| formula | system | functional | result |
|---|---|---|---|
| gas-phase protolysis Ni(CH2CHCH2)Cp + HBr → Ni(CH2CHCH2)Br + CpH | - | ωB97X-D3(BJ) | first reactant's reacting Ni–C bond length 2.08 Å; Mayer bond index for the Ni-C bond that reacts in the first reactant 1.74; atomic charge of Ni in the first reactant from Hirshfeld population analysis 0.10 e; length of the reacting H–Br bond in the second reactant 1.42 Å; Mayer bond order in reactant 2 of the H–Br bond involved in the reaction 0.99 |
| transition state of the gas-phase ligand exchange Ni(CH2CHCH2)2 + SiH3N(CH3)2 → Ni(CH2CHCH2)(N(CH3)2) + SiH3CH2CHCH2 | singlet pathway, elementary step 2 of 2 | ωB97X-V | interatomic distance R(Ni-C) for the bond cleaved during the reaction 3.41 Å; Mayer bond order for the nickel–carbon bond that undergoes cleavage in the reaction 0.05; interatomic distance R(Si-N) for the bond cleaved during the reaction 3.60 Å; Mayer bond order for the silicon–nitrogen bond that undergoes cleavage in the reaction 0.03; separation of the nickel and nitrogen atoms between which the reaction forms a bond 1.76 Å; Mayer bond order of the new Ni–N bond made by the reaction 0.89 |